Relaxed structures from a DFT study of atomic N adsorbed on β-Si3N4(10-10) with 4.5 NH2 and 4.5 NH per nm²

They can include metastable forms and reference structures, such as a clean host or a free molecule. Learned potentials proposed many of the starting structures, and made any amorphous part.

A slab (H30N55Si36, net moment 1 μB), relaxed in r2SCAN+rVV10 with the first 48 atoms held:
121
Lattice="11.5584 0 0 -1.5723 11.451 0 0 0 26" pbc="T T F"
H 10.957 0.417 5
H 8.768 2.325 5
H 6.58 4.234 5
H 4.391 6.143 5
H 2.203 8.051 5
H 0.014 9.96 5
H 4.838 0.961 6.159
H 2.649 2.869 6.159
H 0.461 4.778 6.159
H 9.831 6.686 6.159
H 7.642 8.595 6.159
H 5.454 10.504 6.159
Si 10.872 0.317 6.477
Si 8.683 2.225 6.477
Si 6.495 4.134 6.477
Si 4.306 6.042 6.477
Si 2.118 7.951 6.477
Si -0.071 9.859 6.477
N 5.232 0.477 6.955
N 9.247 0.663 6.975
N 3.044 2.386 6.955
N 7.058 2.571 6.975
N 0.855 4.294 6.955
N 4.87 4.48 6.975
N 10.225 6.203 6.955
N 2.681 6.388 6.975
N 8.037 8.111 6.955
N 0.493 8.297 6.975
N 5.848 10.02 6.955
N 9.863 10.205 6.975
N 0.355 1.511 7.179
N 9.725 3.42 7.179
N 7.536 5.328 7.179
N 5.348 7.237 7.179
N 3.159 9.145 7.179
N 0.971 11.054 7.179
Si 1.998 1.187 7.629
Si -0.191 3.095 7.629
Si 9.18 5.003 7.629
Si 6.991 6.912 7.629
Si 4.803 8.82 7.629
Si 2.614 10.729 7.629
Si 6.138 1.516 7.997
Si 3.95 3.425 7.997
Si 1.761 5.333 7.997
Si -0.427 7.242 7.997
Si 8.943 9.15 7.997
Si 6.754 11.059 7.997
N 7.265 0.597 8.944
N 5.073 2.506 8.948
N 2.888 4.421 8.945
N 0.691 6.325 8.943
N 10.06 8.229 8.94
N 7.86 10.128 8.949
N -0.072 3.216 9.348
N 2.1 1.295 9.357
N 9.276 5.107 9.355
N 7.083 6.997 9.363
N 4.896 8.918 9.366
N 2.701 10.83 9.365
Si 3.214 0.376 10.325
Si 1.069 2.317 10.305
Si 10.426 4.215 10.298
Si 8.225 6.094 10.325
Si 6.009 7.968 10.316
Si 3.83 9.909 10.316
Si 7.332 0.767 10.655
Si 5.193 2.661 10.675
Si 3.016 4.585 10.669
Si 0.823 6.483 10.666
Si 10.2 8.379 10.661
Si 7.983 10.169 10.671
N 6.843 2.338 11.136
N 4.65 4.237 11.148
N 2.458 6.161 11.134
N 0.275 8.065 11.129
N 9.632 9.954 11.119
N 8.934 0.272 11.196
N 4.158 1.438 11.303
N 1.992 3.373 11.289
N -0.202 5.268 11.272
N 9.16 7.17 11.275
N 6.952 8.981 11.326
N 4.746 10.992 11.295
N 0.21 1.333 11.434
N 9.554 3.21 11.399
N 7.344 5.074 11.428
N 5.121 6.963 11.401
N 2.946 8.904 11.416
N 0.732 10.818 11.412
Si 7.924 3.496 11.882
Si 5.706 5.395 11.878
Si 3.501 7.314 11.875
Si 1.306 9.238 11.867
Si -0.922 11.164 11.854
H 3.692 1.699 12.162
H 1.61 3.516 12.216
H 8.845 7.281 12.227
H 6.485 9.271 12.174
H 4.277 11.242 12.155
Si 10.416 2.008 12.295
H -0.445 5.287 12.252
N 9.448 0.577 12.429
N 7.906 3.328 13.606
N 5.653 5.141 13.587
N 3.425 7.042 13.581
N 1.217 8.97 13.575
N -1.048 10.89 13.565
N 10.952 2.692 13.767
H 8.098 2.382 13.918
H 0.296 9.202 13.939
H 9.562 10.957 13.911
H 7.013 3.622 13.994
H 4.738 5.345 13.977
H 2.512 7.284 13.957
H 6.344 5.673 14.103
H 4.125 7.545 14.113
H 1.901 9.493 14.11
H -0.419 11.407 14.164
H 10.283 3.254 14.276
H -0.009 2.167 14.386

A slab (H30N55Si36, net moment 1 μB), relaxed in r2SCAN+rVV10 with the first 48 atoms held:
121
Lattice="11.5584 0 0 -1.5723 11.451 0 0 0 26" pbc="T T F"
H 10.957 0.417 5
H 8.768 2.325 5
H 6.58 4.234 5
H 4.391 6.143 5
H 2.203 8.051 5
H 0.014 9.96 5
H 4.838 0.961 6.159
H 2.649 2.869 6.159
H 0.461 4.778 6.159
H 9.831 6.686 6.159
H 7.642 8.595 6.159
H 5.454 10.504 6.159
Si 10.872 0.317 6.477
Si 8.683 2.225 6.477
Si 6.495 4.134 6.477
Si 4.306 6.042 6.477
Si 2.118 7.951 6.477
Si -0.071 9.859 6.477
N 5.232 0.477 6.955
N 9.247 0.663 6.975
N 3.044 2.386 6.955
N 7.058 2.571 6.975
N 0.855 4.294 6.955
N 4.87 4.48 6.975
N 10.225 6.203 6.955
N 2.681 6.388 6.975
N 8.037 8.111 6.955
N 0.493 8.297 6.975
N 5.848 10.02 6.955
N 9.863 10.205 6.975
N 0.355 1.511 7.179
N 9.725 3.42 7.179
N 7.536 5.328 7.179
N 5.348 7.237 7.179
N 3.159 9.145 7.179
N 0.971 11.054 7.179
Si 1.998 1.187 7.629
Si -0.191 3.095 7.629
Si 9.18 5.003 7.629
Si 6.991 6.912 7.629
Si 4.803 8.82 7.629
Si 2.614 10.729 7.629
Si 6.138 1.516 7.997
Si 3.95 3.425 7.997
Si 1.761 5.333 7.997
Si -0.427 7.242 7.997
Si 8.943 9.15 7.997
Si 6.754 11.059 7.997
N 7.255 0.603 8.946
N 5.067 2.509 8.948
N 2.883 4.426 8.938
N 0.687 6.328 8.944
N 10.056 8.233 8.938
N 7.852 10.129 8.943
N 2.117 1.269 9.361
N -0.047 3.195 9.353
N 9.305 5.086 9.356
N 7.11 6.981 9.361
N 4.92 8.897 9.368
N 2.724 10.807 9.366
Si 3.226 0.35 10.327
Si 1.082 2.292 10.315
Si 10.448 4.193 10.302
Si 8.243 6.075 10.316
Si 6.029 7.955 10.316
Si 3.844 9.888 10.32
Si 7.33 0.749 10.661
Si 5.184 2.65 10.676
Si 3.022 4.579 10.659
Si 0.827 6.473 10.667
Si 10.198 8.374 10.658
Si 7.978 10.182 10.665
N 4.65 4.23 11.131
N 2.462 6.151 11.129
N 0.269 8.05 11.134
N 9.631 9.952 11.102
N 8.939 0.29 11.153
N 6.825 2.318 11.166
N 4.151 1.429 11.299
N 1.988 3.377 11.28
N -0.213 5.269 11.294
N 9.155 7.162 11.299
N 6.951 8.992 11.334
N 4.744 10.974 11.307
N 9.579 3.186 11.404
N 7.364 5.039 11.398
N 5.151 6.934 11.398
N 2.963 8.869 11.409
N 0.751 10.786 11.413
N 0.239 1.32 11.47
Si 7.939 3.458 11.854
Si 5.728 5.361 11.867
Si 3.526 7.287 11.87
Si 1.324 9.208 11.868
Si -0.905 11.135 11.858
H 9.535 6.707 12.119
H 7.364 8.487 12.108
H 5.135 10.524 12.127
H 4.465 1.018 12.168
H 2.236 3.009 12.187
H 0.025 4.893 12.203
Si 10.414 1.974 12.323
N 9.477 0.511 12.408
N 7.97 3.169 13.56
N 5.669 5.062 13.565
N 3.462 7.008 13.575
N 1.245 8.931 13.575
N -1.04 10.82 13.559
N 10.969 2.577 13.829
H 0.328 9.165 13.944
H 9.565 10.89 13.893
H 7.049 3.112 13.976
H 4.771 5.316 13.968
H 2.553 7.245 13.961
H 8.489 3.874 14.072
H 6.404 5.499 14.106
H 4.169 7.507 14.103
H 1.938 9.443 14.108
H 0.267 2.187 14.19
H -0.425 11.339 14.171
H 10.292 2.689 14.568

A slab (H30N55Si36, net moment 1 μB), relaxed in r2SCAN+rVV10 with the first 48 atoms held:
121
Lattice="11.5584 0 0 -1.5723 11.451 0 0 0 26" pbc="T T F"
H 10.957 0.417 5
H 8.768 2.325 5
H 6.58 4.234 5
H 4.391 6.143 5
H 2.203 8.051 5
H 0.014 9.96 5
H 4.838 0.961 6.159
H 2.649 2.869 6.159
H 0.461 4.778 6.159
H 9.831 6.686 6.159
H 7.642 8.595 6.159
H 5.454 10.504 6.159
Si 10.872 0.317 6.477
Si 8.683 2.225 6.477
Si 6.495 4.134 6.477
Si 4.306 6.042 6.477
Si 2.118 7.951 6.477
Si -0.071 9.859 6.477
N 5.232 0.477 6.955
N 9.247 0.663 6.975
N 3.044 2.386 6.955
N 7.058 2.571 6.975
N 0.855 4.294 6.955
N 4.87 4.48 6.975
N 10.225 6.203 6.955
N 2.681 6.388 6.975
N 8.037 8.111 6.955
N 0.493 8.297 6.975
N 5.848 10.02 6.955
N 9.863 10.205 6.975
N 0.355 1.511 7.179
N 9.725 3.42 7.179
N 7.536 5.328 7.179
N 5.348 7.237 7.179
N 3.159 9.145 7.179
N 0.971 11.054 7.179
Si 1.998 1.187 7.629
Si -0.191 3.095 7.629
Si 9.18 5.003 7.629
Si 6.991 6.912 7.629
Si 4.803 8.82 7.629
Si 2.614 10.729 7.629
Si 6.138 1.516 7.997
Si 3.95 3.425 7.997
Si 1.761 5.333 7.997
Si -0.427 7.242 7.997
Si 8.943 9.15 7.997
Si 6.754 11.059 7.997
N 7.25 0.599 8.946
N 5.063 2.51 8.944
N 2.872 4.414 8.945
N 0.684 6.323 8.944
N 10.057 8.232 8.945
N 7.868 10.143 8.945
N 2.122 1.27 9.36
N -0.069 3.171 9.36
N 9.303 5.084 9.358
N 7.117 6.994 9.359
N 4.938 8.909 9.355
N 2.743 10.819 9.356
Si 3.241 0.352 10.308
Si 1.045 2.249 10.315
Si 10.414 4.156 10.309
Si 8.23 6.069 10.311
Si 6.046 7.982 10.31
Si 3.86 9.891 10.299
Si 7.37 0.723 10.673
Si 5.181 2.636 10.67
Si 2.991 4.534 10.671
Si 0.8 6.436 10.67
Si 10.171 8.358 10.672
Si 7.995 10.268 10.673
N 6.811 2.298 11.146
N 4.625 4.21 11.145
N 2.432 6.105 11.146
N 9.633 9.937 11.139
N 9.002 0.39 11.151
N 0.246 8.008 11.155
N 4.146 1.418 11.312
N 1.954 3.32 11.307
N -0.241 5.227 11.308
N 9.134 7.143 11.308
N 2.95 8.835 11.325
N 6.951 9.055 11.306
N 4.752 10.961 11.311
N 0.151 1.214 11.382
N 9.517 3.12 11.369
N 7.333 5.031 11.371
N 5.142 6.944 11.367
N 0.773 10.755 11.363
Si 7.89 3.455 11.848
Si 5.703 5.369 11.847
Si 3.508 7.272 11.829
Si 1.323 9.181 11.797
Si 10.08 1.549 11.854
Si -0.854 11.103 11.874
H 4.586 0.929 12.082
H 2.305 2.879 12.148
H 0.139 4.769 12.127
H 9.516 6.687 12.127
H 7.314 8.609 12.139
H 5.13 10.503 12.131
N 3.416 7.048 13.543
N 1.259 9.012 13.547
N 10.035 1.312 13.562
N 7.83 3.201 13.557
N 5.643 5.132 13.559
N -0.868 11.006 13.591
H 1.914 10.917 13.815
H 6.919 3.445 13.938
H 4.738 5.405 13.937
H 2.479 7.216 13.9
H 9.13 1.545 13.958
H -0.523 10.131 13.966
H 9.774 11.216 13.973
H 10.754 1.808 14.073
H 8.534 3.712 14.076
H 6.357 5.642 14.066
H 4.035 7.665 14.059
N 1.893 9.98 14.216
H 1.753 9.973 15.217

A slab (H30N54Si36), relaxed in r2SCAN+rVV10 with the first 48 atoms held:
120
Lattice="11.5584 0 0 -1.5723 11.451 0 0 0 26" pbc="T T F"
H 10.957 0.417 5
H 8.768 2.325 5
H 6.58 4.234 5
H 4.391 6.143 5
H 2.203 8.051 5
H 0.014 9.96 5
H 4.838 0.961 6.159
H 2.649 2.869 6.159
H 0.461 4.778 6.159
H 9.831 6.686 6.159
H 7.642 8.595 6.159
H 5.454 10.504 6.159
Si 10.872 0.317 6.477
Si 8.683 2.225 6.477
Si 6.495 4.134 6.477
Si 4.306 6.042 6.477
Si 2.118 7.951 6.477
Si -0.071 9.859 6.477
N 5.232 0.477 6.955
N 9.247 0.663 6.975
N 3.044 2.386 6.955
N 7.058 2.571 6.975
N 0.855 4.294 6.955
N 4.87 4.48 6.975
N 10.225 6.203 6.955
N 2.681 6.388 6.975
N 8.037 8.111 6.955
N 0.493 8.297 6.975
N 5.848 10.02 6.955
N 9.863 10.205 6.975
N 0.355 1.511 7.179
N 9.725 3.42 7.179
N 7.536 5.328 7.179
N 5.348 7.237 7.179
N 3.159 9.145 7.179
N 0.971 11.054 7.179
Si 1.998 1.187 7.629
Si -0.191 3.095 7.629
Si 9.18 5.003 7.629
Si 6.991 6.912 7.629
Si 4.803 8.82 7.629
Si 2.614 10.729 7.629
Si 6.138 1.516 7.997
Si 3.95 3.425 7.997
Si 1.761 5.333 7.997
Si -0.427 7.242 7.997
Si 8.943 9.15 7.997
Si 6.754 11.059 7.997
N 7.257 0.597 8.944
N 5.072 2.505 8.948
N 2.877 4.41 8.945
N 0.688 6.317 8.946
N 10.06 8.228 8.946
N 7.873 10.134 8.942
N 2.097 1.292 9.36
N -0.092 3.196 9.358
N 9.278 5.102 9.358
N 7.093 7.02 9.356
N 4.905 8.93 9.358
N 2.717 10.837 9.359
Si 3.222 0.367 10.309
Si 1.03 2.274 10.31
Si 10.399 4.177 10.311
Si 8.21 6.088 10.306
Si 6.023 7.995 10.307
Si 3.838 9.907 10.309
Si 7.363 0.734 10.669
Si 5.191 2.64 10.678
Si 2.989 4.543 10.671
Si 0.797 6.451 10.674
Si 10.171 8.361 10.673
Si 7.982 10.258 10.666
N 8.995 0.378 11.131
N 4.622 4.211 11.146
N 2.432 6.117 11.146
N 0.247 8.028 11.147
N 9.618 9.939 11.149
N 6.828 2.308 11.167
N 4.148 1.422 11.311
N 1.956 3.324 11.309
N -0.236 5.231 11.305
N 9.133 7.148 11.294
N 6.938 9.056 11.306
N 4.751 10.972 11.316
N 0.127 1.241 11.378
N 9.506 3.131 11.371
N 7.303 5.054 11.353
N 5.119 6.96 11.36
N 2.936 8.869 11.364
N 0.749 10.78 11.367
Si 10.047 1.553 11.817
Si 5.684 5.386 11.84
Si 3.496 7.29 11.842
Si 1.311 9.201 11.842
Si -0.876 11.112 11.847
Si 7.89 3.507 11.877
H 3.63 1.738 12.122
H 1.458 3.618 12.14
H 6.421 9.364 12.12
H 4.187 11.327 12.079
H -0.691 5.47 12.177
H 8.714 7.353 12.19
N 9.915 1.228 13.515
N 5.637 5.143 13.549
N 7.928 3.517 13.591
N 3.443 7.039 13.553
N 1.26 8.948 13.553
N -0.907 10.867 13.561
H 9.043 0.865 13.867
H 4.73 5.378 13.939
H 2.534 7.287 13.935
H 0.35 9.187 13.939
H 8.499 2.825 14.042
H 9.758 11.143 13.952
H 7.04 3.656 14.054
H 6.351 5.649 14.059
H 4.15 7.551 14.066
H 1.963 9.467 14.067
H -0.18 11.373 14.054
H 10.383 1.806 14.198

A slab (H30N54Si36), relaxed in r2SCAN+rVV10 with the first 48 atoms held:
120
Lattice="11.5584 0 0 -1.5723 11.451 0 0 0 26" pbc="T T F"
H 10.957 0.417 5
H 8.768 2.325 5
H 6.58 4.234 5
H 4.391 6.143 5
H 2.203 8.051 5
H 0.014 9.96 5
H 4.838 0.961 6.159
H 2.649 2.869 6.159
H 0.461 4.778 6.159
H 9.831 6.686 6.159
H 7.642 8.595 6.159
H 5.454 10.504 6.159
Si 10.872 0.317 6.477
Si 8.683 2.225 6.477
Si 6.495 4.134 6.477
Si 4.306 6.042 6.477
Si 2.118 7.951 6.477
Si -0.071 9.859 6.477
N 5.232 0.477 6.955
N 9.247 0.663 6.975
N 3.044 2.386 6.955
N 7.058 2.571 6.975
N 0.855 4.294 6.955
N 4.87 4.48 6.975
N 10.225 6.203 6.955
N 2.681 6.388 6.975
N 8.037 8.111 6.955
N 0.493 8.297 6.975
N 5.848 10.02 6.955
N 9.863 10.205 6.975
N 0.355 1.511 7.179
N 9.725 3.42 7.179
N 7.536 5.328 7.179
N 5.348 7.237 7.179
N 3.159 9.145 7.179
N 0.971 11.054 7.179
Si 1.998 1.187 7.629
Si -0.191 3.095 7.629
Si 9.18 5.003 7.629
Si 6.991 6.912 7.629
Si 4.803 8.82 7.629
Si 2.614 10.729 7.629
Si 6.138 1.516 7.997
Si 3.95 3.425 7.997
Si 1.761 5.333 7.997
Si -0.427 7.242 7.997
Si 8.943 9.15 7.997
Si 6.754 11.059 7.997
N 7.248 0.598 8.945
N 5.06 2.506 8.945
N 2.873 4.417 8.947
N 0.685 6.324 8.943
N 10.056 8.236 8.944
N 7.87 10.144 8.948
N 2.124 1.264 9.358
N -0.062 3.181 9.355
N 9.309 5.09 9.357
N 7.119 6.996 9.358
N 4.927 8.901 9.359
N 2.739 10.808 9.358
Si 3.237 0.339 10.31
Si 1.047 2.249 10.305
Si 10.417 4.158 10.305
Si 8.231 6.069 10.307
Si 6.045 7.98 10.309
Si 3.854 9.886 10.31
Si 7.364 0.72 10.673
Si 5.176 2.628 10.672
Si 2.989 4.535 10.675
Si 0.8 6.436 10.668
Si 10.165 8.362 10.67
Si 7.993 10.268 10.679
N 8.995 0.386 11.149
N 6.808 2.294 11.147
N 4.622 4.203 11.149
N 0.237 8.006 11.137
N 2.432 6.112 11.155
N 9.628 9.935 11.17
N 0.14 1.207 11.341
N 4.134 1.417 11.302
N 1.943 3.325 11.308
N -0.24 5.227 11.316
N 9.134 7.139 11.312
N 6.954 9.047 11.308
N 4.756 10.955 11.308
N 9.517 3.115 11.353
N 7.334 5.024 11.359
N 5.148 6.934 11.362
N 2.953 8.845 11.372
N 0.774 10.739 11.367
Si 10.08 1.544 11.836
Si 7.893 3.45 11.839
Si 5.708 5.359 11.839
Si 3.521 7.27 11.845
Si 1.315 9.163 11.817
Si -0.846 11.117 11.874
H 2.295 2.878 12.145
H 0.188 4.731 12.089
H 9.567 6.642 12.082
H 7.341 8.581 12.12
H 5.131 10.505 12.133
H 4.454 1.003 12.167
N 10.046 1.302 13.543
N 7.851 3.197 13.549
N 5.664 5.1 13.549
N 1.198 8.838 13.515
N 3.502 7.024 13.558
N -0.801 11.125 13.586
H 9.147 1.547 13.944
H 6.944 3.441 13.937
H 4.755 5.33 13.94
H 0.32 8.503 13.881
H 10.777 1.789 14.048
H 2.613 7.296 13.961
H 4.239 7.519 14.047
H -0.184 10.475 14.04
H 8.562 3.707 14.059
H 6.368 5.618 14.063
H 9.875 11.24 14.064
H 1.693 9.402 14.191
